Calculated properties

DFT-LDA gives AgBiNCl in R3m, No. 160 (under an applied pressure of 2 GPa) a volume of 18.2 A^3/atom.

GGA-PBE gives CoPdNi in P3m1, No. 156 a volume of 12.6 A^3/atom.